- Mg_W defect in a free-standing 2H-WS$_2$ monolayer: r²SCAN+rVV10 + SOC (remark: such values missed their lab check) transition level above valence band (+1/0) -0.16 eV, transition level below conduction band (+1/0) 1.87 eV, transition level relative to the vacuum level (+1/0) -5.88 eV, transition level above valence band (0/-1) 0.83 eV, transition level below conduction band (0/-1) 0.89 eV, transition level relative to the vacuum level (0/-1) -4.90 eV
- 4H-silicon carbide, iridium at the silicon position, most stable geometry for each charge state: r²SCAN (remark: not checked against measurements) transition level above valence band (0/-1) 2.02 eV, pressure coefficient of the transition level's height above the valence band (0/-1) 5 meV/GPa, pressure coefficient of the transition level's depth below the conduction band (0/-1) -3 meV/GPa
- zinc-blende aluminum phosphide, nickel at the aluminum position: HSE (remark: less sure for a partly filled d or f shell; this method missed its lab check) transition level above valence band (0/-1) 0.78 eV, transition level below conduction band (0/-1) 1.50 eV
- alpha-Si3N4 in P31c, interstitial Fe: HSE (remark: a lower state may be missing; less sure for a partly filled d or f shell; the host's gap may be too narrow; this method missed its lab check) transition level above valence band (+2/+1) 1.96 eV, transition level below conduction band (+2/+1) 4.17 eV, transition level above valence band (+1/-1) 4.94 eV, transition level below conduction band (+1/-1) 1.19 eV, transition level above valence band (-1/-3) 5.06 eV, transition level below conduction band (-1/-3) 1.08 eV
- N-for-O substitution in amorphous Ga-Zn oxide with 5 Ga to every 1 Zn, in place of an O atom that had three Ga nearest neighbors at 1.86, 1.89 and 1.98 Å: HSE (remark: a learned potential made the glass; not checked against measurements, and a related check on crystals missed; one site in one model; may include the glass's own relaxation) transition level above valence band (+1/-1) 1.56 eV
- diamond cubic silicon in Fd-3m, cubic, germanium in an interstitial position, spin magnetic moments of 0 and 1 μB in charge states +2 and +1, respectively: HSE (remark: one charge is never the lowest (negative U)) transition level above valence band (+2/+1) 0.81 eV, transition level below conduction band (+2/+1) 0.33 eV
- wurtzite AlN in P63mc, Cl on N's site, in its lowest form at each charge: r²SCAN (remark: not checked against measurements) transition level above valence band (+1/0) 4.65 eV, pressure coefficient of the transition level's height above the valence band (+1/0) -8 meV/GPa, pressure coefficient of the transition level's depth below the conduction band (+1/0) 50 meV/GPa
- ferroelectric orthorhombic hafnium oxide, hydrogen in an interstitial position, total spin moment of 1 μB in the 0 charge state and 0 μB in the -1 charge state, with a metastable structure in the 0 charge state: r²SCAN (remark: one charge is never the lowest (negative U); this method missed its lab check) transition level above valence band (0/-1) 1.87 eV, transition level below conduction band (0/-1) 3.07 eV
- Se adatom on free-standing monolayer GeSe (puckered): r²SCAN+rVV10 + SOC (remark: one charge is never the lowest in HSE06 (negative U); an unsure charge correction; such values missed their lab check) transition level above valence band (-1/-2) 1.44 eV, transition level below conduction band (-1/-2) 0.12 eV, transition level relative to the vacuum level (-1/-2) -3.53 eV
- HZO in P-1, triclinic, tungsten in an interstitial position, alloy with ordered site occupancies: HSE (remark: a lower state may be missing; spin-orbit coupling matters here, and is left out; less sure for a partly filled d or f shell; the host's gap may be too narrow; this method missed its lab check) transition level above valence band (+2/+1) 3.89 eV, transition level below conduction band (+2/+1) 1.56 eV, transition level above valence band (+1/0) 4.30 eV, transition level below conduction band (+1/0) 1.15 eV
- Na on W's site in free-standing monolayer 2H-WSe2: rev-vdW-DF2 (remark: such values missed their lab check) transition level above valence band (+1/0) -0.01 eV, transition level below conduction band (+1/0) 1.61 eV, transition level relative to the vacuum level (+1/0) -5.32 eV, transition level above valence band (0/-1) 0.81 eV, transition level below conduction band (0/-1) 0.79 eV, transition level relative to the vacuum level (0/-1) -4.50 eV
- wurtzite zinc oxide in P6$_3$mc, hexagonal, arsenic at the zinc position: DD-RSH-CAM (remark: the host's gap may be too wide) transition level above valence band (+3/+1) 2.99 eV, transition level below conduction band (+3/+1) 0.95 eV
- sapphire (alumina), palladium at the aluminum position, most stable geometry for each charge state: HSE (remark: not checked against measurements) transition level above valence band (+1/0) 2.94 eV, pressure coefficient of the transition level's height above the valence band (+1/0) 13 meV/GPa, pressure coefficient of the transition level's depth below the conduction band (+1/0) 38 meV/GPa
- hawleyite (cadmium sulfide), zinc in an interstitial position: r²SCAN with HSE06 band edges + a hydrogenic model with r²SCAN's band mass (remark: a lower state may be missing) transition level above valence band (+2/+1) 2.00 eV, transition level below conduction band (+2/+1) 0.11 eV, transition level above valence band (+1/0) 2.08 eV, transition level below conduction band (+1/0) 0.03 eV
- monoclinic ZrO2 in P21/c, Cu on Zr's site: r²SCAN with HSE06 band edges (remark: less sure for a partly filled d or f shell; the host's gap may be too narrow; this method missed its lab check) transition level above valence band (+2/+1) 0.73 eV, transition level below conduction band (+2/+1) 4.48 eV, transition level above valence band (+1/-1) 0.96 eV, transition level below conduction band (+1/-1) 4.25 eV, transition level above valence band (-1/-2) 1.90 eV, transition level below conduction band (-1/-2) 3.31 eV
- O adatom defect in free-standing monolayer h-BN: dielectric-dependent range-separated hybrid r²SCAN (remark: a charge is only barely stable; such values missed their lab check) transition level above valence band (-1/-2) 7.70 eV, transition level relative to the vacuum level (-1/-2) -0.15 eV